| Compound | Space group | Method | Remark | Cell volume per atom [Å³/atom] |
|---|---|---|---|---|
| Ga6PN2As3 | P31m | PET-OMat-S (machine-learned potential) | - | 18.7 |
| Zr4PtPd3Si2Ge2 | Pm | PBE | - | 17.0 |
| silicon ditelluride (SiTe2) | I-42d | PBEsol | doubtful: it relaxed to a cell whose proportions differ from the given one's by over 8% | 32.0 |
| InAl2GaAsPSb2 | Cm | PBEsol | - | 26.3 |